compound & space group & method & magnetization M [μ_B/atom] \\
\hline
FeF$_{3}$ & Immm & PBE+U & 0.00 \\
FeBaON & I2$_{1}$2$_{1}$2$_{1}$ & r2SCAN+rVV10 & 0.00 \\